Task: estimate the RPBE result for ZnHf2N (space group P63/mmc) (slab: large) (remark: −1.26 eV on another face).
Answer: ΔE_H (RPBE) -0.99 eV

Task: estimate the r²SCAN result for alpha-gallium(III) phosphate (remark: with most of the surface rearranged).
Answer: elongation of the crystal's equilibrium form 1, flatness of the equilibrium crystal habit 1.07, relative area of the most exposed facet family in the Wulff construction 96 %, Wulff-averaged surface energy 0.74 J/m2, E_form (5 nm NP) -2.216 eV atom⁻¹ and ECS sphericity 0.82

Q: What does r²SCAN give for Ca8C (space group Fm-3m)?
A: The net magnetization is 0.2 μB/atom.

Task: estimate the HSE06+D3 result for HgAg2SiTe2Se2 (space group C2).
Answer: net magnetization 0.0 μB/atom

Q: What does r²SCAN give for Ga2Pd9Ta (space group P4/mmm)?
A: The volume per atom is 15 Å3/atom.

Task: estimate the r2SCAN+rVV10 result for HgGa4As4S (space group Cm) (face: (5 1 0)).
Answer: flatness of the equilibrium crystal habit 1.08

Q: What does r2SCAN, against HSE06's band edges give for Li on Y's site in Ba2Y2O5 (space group C2/m)?
A: The deepest defect level measured from the nearest band edge is 1.46 eV.

Q: What does r2SCAN, quasi-harmonic to first order give for RhTiSi (space group Pnma)?
A: The direction-averaged linear expansion coefficient α_L(300 K) computed with the r2SCAN functional is 8.0 10⁻⁶/K, the r2SCAN average linear TEC in the range 300–1000 K is 8.8 10⁻⁶/K, the thermodynamic Gruneisen parameter γ_th at T = 300 K from the r2SCAN meta-GGA is 1.81 and the r2SCAN thermal pressure coefficient at 300 K is 4.73 MPa/K.

Task: estimate the r2SCAN, against HSE06's band edges result for the N_O defect in GeSiO4 (space group P3121).
Answer: donor ionisation energy (E_C − E_D) 5.12 eV, N defect level depth (deepest level) 2.92 eV and acceptor ionization energy 3.58 eV

Task: estimate the r2SCAN+rVV10 result for a (107)-oriented surface of AgZr2 (space group I4/mmm).
Answer: surface energy σ 1.9 J/m2

Task: estimate the r2SCAN+rVV10 result for ZnCd3S4 (space group P-43m).
Answer: formation enthalpy -0.8 eV atom⁻¹

Task: estimate the r2SCAN+rVV10 result for the (110) surface of Zn2TeS (space group Pna21).
Answer: surface energy σ 0.5 J/m2

Task: estimate the HSE result for ZnNiTe3O8 (space group C2).
Answer: theoretical band gap E_g 4.6 eV

Task: estimate the r2SCAN+rVV10 result for Cu7As (space group P-6m2).
Answer: formation enthalpy 0.0 eV atom⁻¹

Task: estimate the r²SCAN result for Mo3W2Si3 (space group Ibam).
Answer: formation enthalpy -0.3 eV atom⁻¹

Task: estimate the r²SCAN result for Ga3Ti5O (space group P63/mcm).
Answer: crystallographic density D_x 5.94 g/cm3, energy relative to the most stable decomposition products -16 meV/atom, E_coh 4.92 eV atom⁻¹ and electronic density of states at the Fermi level N(E_F) 0.49 per eV per atom

Task: estimate the r²SCAN result for orthorhombic dicalcium silicide.
Answer: volume per atom 28 Å3/atom

Task: estimate the r2SCAN+rVV10 result for BiPb7 (space group Fm-3m).
Answer: elongation of the crystal's equilibrium form 1, flatness of the equilibrium crystal habit 1, Wulff-averaged surface energy 0.465 J/m2, E_form (5 nm NP) 0.121 eV atom⁻¹ and ECS sphericity 0.96

Q: What does r2SCAN+rVV10 give for MgAs4 (space group P41212)?
A: The net magnetization is 0.0 μB/atom.

Task: estimate the r²SCAN result for the (02-21) surface of Nb4Re (space group R-3m).
Answer: surface energy σ 2.9 J/m2

Q: What does HSE give for SnHgAg2Se2S2 (space group C2)?
A: The net magnetization is 0.0 μB/atom.

Task: estimate the r²SCAN result for NiAs-type PtSb.
Answer: incompressibility 138 GPa

Task: estimate the a search for hops corrected in HSE06 (with a learned potential, which alone relaxed some or all structures) result for SnGeO4 (space group Cmmm) (remark: here with no correction for the supercell's size).
Answer: lowest barrier to long-range interstitial Cu migration with the HSE06 hybrid functional 0.081 eV

Task: estimate the r²SCAN result for a (310)-oriented surface of inverse perovskite InTi3N.
Answer: workfunction 3.7 eV

Task: estimate the a search for hops corrected in HSE06 (with a learned potential, which alone relaxed some or all structures) result for pyrochlore Mn2Lu2O7.
Answer: lowest barrier to long-range interstitial Cu migration with the HSE06 hybrid functional 1.974 eV

Task: estimate the r2SCAN+rVV10 result for IrBa (space group R-3m).
Answer: theoretical band gap E_g 0.0 eV

Task: estimate the r²SCAN result for a (11-20)-oriented surface of Al2NbTi3 (space group P-3m1) (remark: on (11−20), N next to Nb and Ti, H to Al and Ti).
Answer: r2SCAN energy of NH3 fragments coadsorbed on neighboring sites -2.01 eV

Q: What does r²SCAN give for a (10-1)-oriented surface of PbK2Te2 (space group P21/c) (remark: on (10−1), nearest to Pb and Te)?
A: The r2SCAN activation energy for H2 dissociation from the gas phase is 1.297 eV.

Q: What does r²SCAN give for Pd8MnTe2 (space group C2/m)?
A: The elongation of the crystal's equilibrium form is 1.09, the flatness of the equilibrium crystal habit is 1.76, the relative area of the most exposed facet family in the Wulff construction is 39.1 %, the Wulff-averaged surface energy is 0.88 J/m2, the E_form (5 nm NP) is -0.193 eV atom⁻¹ and the ECS sphericity is 0.88.

Q: What does r²SCAN give for MgLi4Si (space group P6/mmm)?
A: The formation enthalpy is -0.2 eV atom⁻¹.

Task: estimate the r²SCAN result for Zr4SiC2 (space group Cmcm).
Answer: net magnetization 0.0 μB/atom

Q: What does derived from HSE06, and from the study of self-trapping (r2SCAN, with the carrier's self-interaction removed), with any spin-orbit correction give for gamma-dicalcium germanate?
A: The theoretical band gap (including any spin-orbit correction) minus the self-trapped hole level depth is 3.42 eV.